Simulation summary

When ordered SrCuSc0.25Al0.75N (No. 107) is calculated with DFT (PBEsol), the cell volume per atom is 17 Å³ per atom.
When Ga3NAsSb (No. 44) is calculated with DFT (PBEsol), the formation energy is 0.0 eV per atom.
We ran DFT (PBEsol) on a Cd-on-Mg substitution (Cd_Mg) (next to 10 Mg) in PdMg11Ca (No. 12) (Cd doping level: 9.09%) and found that its DOS near EF (about ±0.4 eV) is 0.461 states/eV per atom.
We ran r2SCAN meta-GGA on Ga4AuPd3Sr2 (No. 115) and found that its DOS near EF (about ±0.4 eV) is 0.476 states/eV per atom.
When ordered KAlSe0.5S1.5 (No. 1) is calculated with PET-OMat-S (machine-learned potential), the bulk modulus B is 15 GPa.
We ran r2SCAN meta-GGA on a (001)-oriented film of WV (roughly 9 Å in thickness, a {110} face of the cubic parent, outermost vanadium substituted with hafnium) and found that its WF is 4.8 eV.
We ran r2SCAN meta-GGA on the (010) surface of Y4SnTe4 (C2/m) (4.3 Å film) and found that its conduction band minimum below the vacuum level is 4.0 eV.
We ran optB88-vdW on In substituting for Bi (9-fold site) in Ba10Bi4O3 (I4/mmm) (1 in 8) and found that its DOS near EF (about ±0.4 eV) is 0.388 states/eV per atom.
When Zn5Cu4Pd (No. 123) is calculated with DFT (PBEsol), the DOS near EF (about ±0.2 eV) is 0.291 states/eV per atom, the Hill shear modulus is 35.09 GPa, the VRH-averaged elastic modulus E is 97.29 GPa, the c11 is 150.9 GPa, the c12 is 135.4 GPa and the c13 is 140.4 GPa.
When a Sb-on-As substitution (Sb_As) in Ni2YCaAs2 (No. 164) (Sb doping level: 25%) is calculated with r2SCAN meta-GGA, the a is 4.075 Å, the lattice constant c is 8.147 Å, the doped-site bond distance d_avg, averaged over the 3 nearest neighbours is 2.381 Å and the relative change in volume per atom is 4.371 %.
We ran MS-PBEl on a neutral Ti vacancy (site 2 of 3) in Ti5N2 (P-1) (28-atom cell, N-rich) (remark: doubtful: it includes the strain energy of another functional's geometry) and found that its ΔEf is 1.9 eV.
We ran r2SCAN+SOC on Ag3Al (C2/m) and found that its DOS near EF (about ±0.4 eV) is 0.269 states/eV per atom.
We ran SevenNet-0 (machine-learned potential) on IrBa3O7 (No. 127) and found that its lowest ω_opt(Γ) (< 0 if imaginary) is -60.67 cm^-1.
When a Cd-on-Au substitution (Cd_Au) in AuSr2Ge3 (No. 69) (1 out of 4) is calculated with HSE06 hybrid DFT, the ΔE_sub is 1.2 eV.
When neutral antisite Rh on the Sn sublattice (Rh_Sn) in SnRh4Sc5 (No. 123) (40-site supercell, all Δμ = 0 relative to the elemental phases) is calculated with r2SCAN+rVV10 (remark: doubtful), the ΔEf is -0.2 eV.
We ran r2SCAN meta-GGA on AlB2As3 (P3m1) and found that its theoretical widest band gap in the vicinity of the Fermi level is 0.623 eV and its theoretical highest occupied to lowest unoccupied eigenvalue gap is 0.623 eV.
When the (11-20) surface of GeSi3C (R-3m) (5.4 Å film) is calculated with DFT-LDA, the theoretical bandgap is 0.0 eV.
We ran r2SCAN meta-GGA on InB5P3As3 (No. 8) and found that its DOS near EF (about ±0.4 eV) is 0.108 states/eV per atom.
When the (101) surface of Tl2MnCl2Br4 (I4/mmm) (22.8 Å film) is calculated with r2SCAN+rVV10 (remark: doubtful: it includes the strain energy of another functional's geometry), the E_surf is 0.2 J/m2.
When Ag2MgGeO4 (100) (No. 82) (7.5 Å thick layer) is calculated with HSE12s, the theoretical bandgap is 2.3 eV.
When SnHgCu2S4 (No. 121) is calculated with optB88-vdW, the theoretical highest occupied to lowest unoccupied eigenvalue gap is 0.000 eV.
We ran r2SCAN+SOC on neutral antisite Sn on the Hf sublattice (Sn_Hf) in SnPdHf (No. 186) (36-site supercell, all Δμ = 0 relative to the elemental phases) (remark: doubtful: it includes the strain energy of another functional's geometry) and found that its ΔEf is 2.4 eV.
We ran r2SCAN meta-GGA on neutral antisite Zn on the Cu sublattice (Zn_Cu) in Zn2CuSr2Sb3 (No. 194) (48-site supercell, all Δμ = 0 relative to the elemental phases) and found that its ΔEf is 0.4 eV.
We ran DFT-LDA on wurtzite aluminum monophosphide (11-20) (15.4 Å thick layer) (remark: doubtful: it includes the strain energy of another functional's geometry) and found that its E_surf is 1.0 J/m2.